Relaxed structures from a DFT study of N on Si's site near the interface of SiO2 on Si(001)

They can include metastable forms and reference structures, such as a clean host or a free molecule. Learned potentials proposed many of the starting structures, and made any amorphous part.

A periodic cell (H12NO172Si331, charge -3), relaxed in HSE06:
516
Lattice="12.1738 12.1738 0 -12.1738 12.1738 0 -0.3008 0.1299 29.8115" pbc="T T T"
O 0.978 8.302 0.044
Si 9.348 11.256 0.138
O 5.982 18.296 0.144
O 1.074 20.535 0.06
Si -2.815 11.322 0.19
O 3.813 13.539 0.28
O -8.372 13.553 0.278
Si 2.508 8.842 0.48
O -1.845 10.071 0.505
Si -9.936 13.138 0.548
Si 2.545 21.175 0.465
O -1.698 22.36 0.548
Si 2.27 13.054 0.608
Si -6.991 14.446 0.62
Si -4.513 18.655 0.587
Si -0.355 19.892 0.635
Si -4.722 6.702 0.724
Si -0.442 7.682 0.668
Si 7.131 10.513 0.672
Si -5.1 10.79 0.712
Si 5.3 14.062 0.739
Si 4.501 17.752 0.666
Si -0.312 3.93 0.777
Si -0.28 16.077 0.783
Si -2.655 3.342 0.939
Si 4.018 4.287 1.018
O 9.776 12.57 0.962
Si -2.639 15.477 0.986
O -2.181 12.459 1.133
N 4.304 5.821 1.472
Si 2.342 10.927 1.744
Si -9.824 11.034 1.713
Si 3.598 7.226 1.925
Si 7.226 8.477 1.879
Si -4.99 8.719 1.943
Si -1.282 9.448 1.937
Si 3.551 19.536 1.872
Si -1.237 21.615 1.949
Si 1.038 2.43 1.974
Si -0.072 5.889 2.031
Si 6.111 12.212 1.951
Si -6.105 12.562 1.956
Si 1.118 14.603 1.986
Si -0.069 18.061 2.002
Si -3.784 5.031 2.083
Si 4.832 15.913 2.077
Si 9.589 13.594 2.225
Si -3.78 17.12 2.167
Si -2.48 13.592 2.286
Si 2.937 3.286 3.059
Si -7.979 11.674 3.147
Si 0.497 10.442 3.189
Si 4.178 11.55 3.189
Si -5.778 16.337 3.162
Si 0.541 22.603 3.185
Si 1.74 6.722 3.317
Si 5.368 8.025 3.265
Si -6.829 8.063 3.27
Si 2.929 15.322 3.33
Si 1.772 18.831 3.275
Si -3.144 21.24 3.304
Si -0.657 1.767 3.442
Si -1.931 5.578 3.416
Si -3.143 9.13 3.357
Si 6.631 16.486 3.437
Si -1.908 17.718 3.423
Si 7.775 12.851 3.461
Si -4.369 12.95 3.486
Si -0.572 13.994 3.516
Si -8.623 13.564 4.447
Si 6.001 6.081 4.522
Si 1.092 8.596 4.588
Si -7.419 9.882 4.62
Si 3.556 13.403 4.577
Si 1.137 20.738 4.561
Si -1.304 3.682 4.694
Si 2.369 4.919 4.653
Si -6.178 6.216 4.662
Si 4.79 9.803 4.656
Si 8.454 10.942 4.664
Si -3.742 11.012 4.672
Si -4.955 14.81 4.747
Si 2.377 17.106 4.734
Si -0.043 24.303 4.728
Si -2.529 7.373 4.779
Si -0.048 12.127 4.752
Si 7.201 14.668 4.799
Si -1.26 15.887 4.75
Si -2.519 19.518 4.765
Si 0.544 4.317 6.01
Si 4.212 5.537 5.972
Si -9.231 9.2 5.968
Si 2.94 9.173 5.976
Si -5.58 10.405 6.016
Si 6.612 10.381 6.033
Si 10.267 11.56 6.044
Si 1.79 12.793 6.034
Si -10.358 12.866 5.951
Si 5.333 14.024 6.037
Si -6.818 14.071 5.953
Si -4.41 18.88 5.997
Si -0.653 20.159 6.023
Si -3.11 3.085 6.083
Si -4.371 6.757 6.077
Si -0.669 8.008 6.05
Si -1.923 11.585 6.062
Si -3.105 15.276 6.086
Si 0.553 16.496 6.083
Si 4.206 17.732 6.05
Si 3.571 7.343 7.342
Si -9.812 11.032 7.339
Si -6.203 12.254 7.342
Si -7.4 15.877 7.345
Si 1.143 2.481 7.352
Si -3.744 4.915 7.417
Si -0.069 6.141 7.367
Si 7.209 8.535 7.379
Si -4.974 8.589 7.41
Si -1.313 9.787 7.437
Si 2.369 10.974 7.388
Si 5.999 12.21 7.388
Si -2.505 13.436 7.401
Si 9.671 13.409 7.392
Si 1.158 14.637 7.387
Si 4.78 15.871 7.388
Si -3.738 17.105 7.405
Si -0.064 18.333 7.401
Si 3.57 19.564 7.377
Si -1.292 21.941 7.421
Si -0.675 1.873 8.728
Si 2.965 3.098 8.715
Si -1.894 5.533 8.738
Si 1.758 6.734 8.723
Si 5.386 7.939 8.742
Si -7.999 11.606 8.723
Si -4.363 12.839 8.715
Si 7.83 12.827 8.738
Si -0.677 14.043 8.747
Si -5.577 16.463 8.732
Si -1.902 17.713 8.746
Si 1.76 18.928 8.748
Si 0.542 22.604 8.732
Si -6.784 7.959 8.768
Si -3.143 9.166 8.781
Si 0.532 10.411 8.757
Si 4.181 11.585 8.751
Si 2.967 15.263 8.751
Si 6.603 16.459 8.762
Si -3.138 21.315 8.755
Si -0.075 0.072 10.105
Si -1.275 3.703 10.096
Si 2.372 4.909 10.093
Si -2.537 7.314 10.123
Si 1.124 8.553 10.073
Si -7.393 9.796 10.099
Si 4.79 9.764 10.1
Si -3.753 11.025 10.09
Si 8.435 10.997 10.087
Si -0.071 12.241 10.117
Si -8.614 13.442 10.075
Si 3.572 13.428 10.096
Si 7.238 14.645 10.115
Si -4.948 14.655 10.097
Si -1.276 15.882 10.1
Si 2.374 17.091 10.107
Si -6.188 18.275 10.114
Si 5.987 18.282 10.129
Si -2.533 19.491 10.131
Si 1.129 20.757 10.077
Si -0.694 7.934 11.441
Si 2.949 9.141 11.425
Si -9.223 9.158 11.43
Si 6.61 10.398 11.45
Si -1.92 11.638 11.442
Si 10.259 11.634 11.441
Si -6.784 14.034 11.432
Si 5.399 14.025 11.448
Si -0.69 20.12 11.442
Si -3.106 3.114 11.461
Si 0.571 4.285 11.458
Si 4.169 5.503 11.502
Si -4.355 6.685 11.5
Si -5.57 10.415 11.451
Si 1.75 12.843 11.479
Si -10.427 12.85 11.468
Si -3.116 15.287 11.452
Si 0.568 16.461 11.464
Si 4.171 17.679 11.514
Si -4.36 18.857 11.494
Si -1.343 9.774 12.748
Si -0.036 6.108 12.793
Si 3.53 7.351 12.837
Si -4.986 8.561 12.768
Si 7.188 8.551 12.774
Si -9.842 10.976 12.756
Si 2.334 10.962 12.753
Si -6.18 12.24 12.817
Si 5.999 12.223 12.822
Si -2.498 13.48 12.806
Si 9.679 13.476 12.812
Si -7.372 15.822 12.837
Si 4.806 15.819 12.843
Si -0.034 18.291 12.793
Si 3.531 19.535 12.837
Si -1.339 21.952 12.756
Si 1.184 2.493 12.881
Si -3.728 4.87 12.913
Si 1.188 14.666 12.883
Si -3.731 17.045 12.907
Si -6.798 7.987 14.145
Si 5.372 7.979 14.148
Si -3.184 9.206 14.1
Si 8.991 9.203 14.102
Si 0.501 10.321 14.072
Si -8.033 11.564 14.117
Si 4.139 11.552 14.118
Si 0.503 22.504 14.078
Si -0.679 1.907 14.202
Si -1.816 5.516 14.175
Si 1.735 6.698 14.233
Si -4.346 12.929 14.152
Si 7.829 12.923 14.156
Si -0.679 14.074 14.193
Si -1.817 17.692 14.169
Si 1.738 18.877 14.231
Si -9.125 15.192 14.278
Si 3.052 15.189 14.281
Si -5.601 16.403 14.27
Si 6.577 16.4 14.274
Si -2.455 7.41 15.416
Si -3.801 11.07 15.423
Si 8.373 11.065 15.428
Si -0.099 12.147 15.399
Si -2.456 19.582 15.419
Si -0.099 24.329 15.408
Si -6.197 6.173 15.473
Si 1.054 8.543 15.546
Si -7.396 9.791 15.526
Si 4.769 9.78 15.53
Si -6.203 18.341 15.481
Si 1.057 20.721 15.544
Si -1.252 3.717 15.629
Si 2.497 4.896 15.593
Si -8.584 13.278 15.617
Si 3.588 13.269 15.618
Si -1.25 15.884 15.613
Si 2.503 17.074 15.588
Si -5.029 14.571 15.739
Si 7.142 14.564 15.745
Si -4.23 6.601 16.632
Si -4.234 18.773 16.636
Si -1.886 11.426 16.706
Si 10.287 11.428 16.711
Si 2.836 9.341 16.813
Si -9.331 9.351 16.8
Si -5.73 10.927 16.76
Si 6.436 10.918 16.754
Si -10.395 12.27 16.793
Si 1.774 12.261 16.791
Si -3.292 3.563 16.875
Si 0.684 4.314 16.926
Si -0.919 8.452 16.872
Si -3.284 15.737 16.868
Si 0.684 16.48 16.907
Si -0.916 20.628 16.869
Si 4.301 5.568 17.007
Si -6.64 13.216 16.99
Si 5.53 13.202 16.995
Si 4.31 17.752 16.998
O -3.883 5.075 17.109
O -3.874 17.248 17.109
O -1.431 9.948 17.243
O -1.426 22.124 17.243
O -9.843 10.816 17.303
O 2.327 10.81 17.312
O 0.41 5.753 17.634
O 0.377 17.923 17.592
H -7.385 16.51 17.696
H 4.797 16.527 17.698
O -4.322 7.632 17.895
H -2.126 12.308 17.879
H 10.044 12.306 17.886
O -4.336 19.801 17.9
O 3.095 20.597 18.143
O 1.059 3.32 18.167
O 3.077 8.404 18.154
O 6.86 10.146 18.153
O -5.289 10.157 18.157
O -10.903 12.917 18.199
O 1.251 12.918 18.187
O 1.069 15.5 18.158
O -2.968 3.118 18.419
O -0.824 7.828 18.38
O -2.945 15.289 18.408
O -0.82 20.003 18.376
Si 4.162 19.473 18.642
Si 4.14 7.278 18.664
Si -5.133 8.681 18.806
Si 7.013 8.672 18.804
Si -0.469 18.505 18.832
Si -0.47 6.336 18.852
Si 1.587 2.072 19.039
O -1.813 5.465 18.992
O -6.62 8.07 18.964
O 5.533 8.053 18.965
Si 1.582 14.243 19.028
O -1.816 17.649 19.007
Si -7.569 13.491 19.204
Si 4.601 13.469 19.215
O -8.977 14.34 19.244
O 3.192 14.314 19.235
Si -2.516 4.146 19.593
Si -2.516 16.319 19.59
O -7.86 11.997 19.805
O 4.326 11.982 19.846
O 3.72 6.697 20.15
O 3.733 18.885 20.12
O 0.384 6.32 20.202
O -4.321 8.825 20.192
O 7.806 8.829 20.196
O -6.54 14.261 20.192
O 5.613 14.268 20.196
O 0.433 18.479 20.15
O 0.771 1.962 20.434
O 0.776 14.147 20.427
O -3.789 16.789 20.434
O -1.423 3.392 20.471
O -3.768 4.638 20.457
O -1.423 15.572 20.475
H -10.048 10.99 20.607
H 2.156 10.956 20.658
O -6.119 17.858 20.813
O 6.085 17.907 20.806
H 2.419 20.116 21.045
H 2.409 7.923 21.079
O 8.681 11.144 21.131
Si -8.721 11.391 21.066
Si 3.483 11.362 21.114
O -1.582 13.04 21.14
O 10.574 13.033 21.14
O -4.18 13.593 21.11
O 7.993 13.639 21.08
Si -0.65 2.181 21.173
O -3.42 11.119 21.159
Si -0.64 14.367 21.175
Si 4.699 6.326 21.417
Si 4.71 18.529 21.387
Si -4.908 4.915 21.541
Si -4.045 9.68 21.54
Si 8.109 9.686 21.533
Si -5.628 14.163 21.523
Si 6.541 14.184 21.516
Si -4.913 17.064 21.537
Si 0.549 19.12 21.625
Si 0.522 6.967 21.673
O 1.699 8.068 21.71
O -7.972 10.117 21.719
Si -3.046 12.593 21.68
Si 9.094 12.605 21.657
O 1.713 20.232 21.687
O 4.237 10.096 21.776
O -0.849 19.818 21.99
O -0.865 7.686 22.05
O -5.448 15.652 22.116
O 6.707 15.679 22.103
O -7.135 7.703 22.198
O 5.058 7.671 22.217
O 3.359 12.521 22.239
O -8.843 12.552 22.188
O -5.459 9.807 22.293
O 4.017 17.399 22.305
O 4.01 5.227 22.371
O 6.736 9.769 22.364
O -3.005 8.998 22.548
O -2.956 21.195 22.467
Si -6.941 9.257 22.602
O -6.332 13.223 22.645
O 0.81 17.882 22.626
O -0.406 2.648 22.699
O 0.774 5.74 22.688
Si 5.251 9.212 22.662
O 5.87 13.234 22.651
O -0.39 14.83 22.7
O -4.42 5.805 22.8
O -4.41 17.967 22.775
O -2.259 4.512 23.21
Si -1.794 8.214 23.246
Si -7.856 13.304 23.219
Si 4.352 13.296 23.244
O 3.933 14.848 23.188
O -8.263 14.857 23.199
O -2.225 16.705 23.197
Si -1.776 20.379 23.173
O -3.1 12.689 23.292
O 9.006 12.698 23.267
Si 3.854 4.224 23.64
Si 3.89 16.399 23.574
Si -1.19 3.481 23.846
Si -1.166 15.677 23.844
Si -3.236 5.61 23.887
Si -3.227 17.791 23.872
O -2.426 19.178 24.033
O -2.428 6.986 24.092
Si 1.054 5.306 24.213
O -7.165 9.418 24.2
O 2.456 16.646 24.248
Si 1.097 17.485 24.157
O -0.873 21.266 24.181
O 2.404 4.458 24.283
O -0.895 9.096 24.263
O 5.008 9.322 24.257
O 11.274 12.327 24.421
O -0.822 12.396 24.476
Si -2.273 13.085 24.617
Si 9.848 13.059 24.592
O -2.05 2.467 24.748
O -0.138 4.33 24.717
O -7.965 12.586 24.667
O 4.264 12.613 24.713
O -0.085 16.517 24.7
O 5.044 16.706 24.668
O -2.027 14.672 24.758
O -7.221 16.667 24.786
O -10.503 11.912 24.927
O 1.728 11.979 24.979
O 1.216 18.825 25.026
O 1.162 6.615 25.123
O 4.827 19.233 25.153
O -3.782 5.103 25.308
O 4.683 7.001 25.322
O -3.753 17.292 25.286
Si -6.718 8.513 25.475
Si 5.411 8.426 25.563
O -5.096 8.536 25.632
Si -11.982 12.052 25.57
Si 0.257 12.123 25.635
O 7.036 8.415 25.711
Si -9.127 12.223 25.74
Si 3.107 12.245 25.797
Si -1.018 21.464 25.794
Si -0.966 9.325 25.88
O -3.026 12.575 25.92
O 9.076 12.59 25.9
Si 4.943 17.792 25.867
Si 4.897 5.551 26.026
O -2.61 21.519 26.016
O -2.555 9.389 26.148
O -0.21 10.707 26.302
O -0.268 22.829 26.261
Si 1.131 19.504 26.491
O 0.247 1.176 26.555
Si 1.151 7.306 26.585
O 2.276 8.465 26.601
O 0.354 13.44 26.611
O -0.312 20.233 26.581
O 2.266 20.65 26.586
O -0.28 8.088 26.682
Si 8.082 9.23 26.659
Si -4.077 9.281 26.665
O -8.886 10.959 26.703
O 3.295 10.967 26.749
O -9.334 13.506 26.696
O -5.852 17.895 26.71
Si -4.434 5.065 26.784
O 7.477 10.733 26.786
O 2.938 13.532 26.771
Si -4.357 17.324 26.802
O 3.67 17.397 26.755
O 6.273 17.91 26.757
O -7.347 8.974 26.892
O -4.655 10.777 26.866
O 3.71 5.106 27.024
O 4.823 8.991 26.958
Si -3.849 12.138 27.225
Si 8.29 12.068 27.195
O 7.426 15.718 27.202
Si -8.841 9.461 27.293
Si 3.321 9.457 27.335
O -4.545 15.795 27.252
O 1.554 3.477 27.364
Si -10.701 14.032 27.406
Si 1.59 14.056 27.513
O 1.375 18.318 27.581
O 1.421 6.13 27.683
O -4.848 13.29 27.693
O 1.792 15.678 27.66
O -3.312 18.202 27.668
O -3.473 5.872 27.806
O 7.309 13.208 27.763
Si 2.493 17.151 27.831
Si 2.377 4.796 27.911
O -4.013 8.463 28.046
O -3.89 20.727 28.097
O 9.32 11.685 28.371
O -2.839 11.812 28.439
Si -4.869 14.746 28.422
Si 7.278 14.68 28.429
Si -3.438 7.159 28.835
Si -3.249 19.389 28.823
O -9.087 9.415 28.887
O 3.006 9.411 28.91
O 1.299 13.344 28.933
O -10.915 13.396 28.875
O -6.326 14.766 29.112
H -0.261 4.292 29.165
H 6.052 10.506 29.224
H -0.158 16.422 29.187
O -1.67 19.701 29.197
O -1.907 7.422 29.348
H -6.132 10.65 29.256
O 5.878 14.727 29.254
O 3.194 17.363 29.274
O 2.724 4.465 29.442
O 8.524 15.044 29.375
O -3.667 14.921 29.477
O -5.837 18.032 29.485
